Calculated properties

Formula; System; Theory; Remark; Segregation energy from a substitutional site in bulk Al (negative if bound) (most stable site) [eV]
zirconium impurity at the CSL Σ5 (310)[001] symmetric tilt boundary in fcc aluminum; A = 1.01 nm² per solute; r²SCAN; "this method missed its lab check; may depend on the cell's size"; -0.72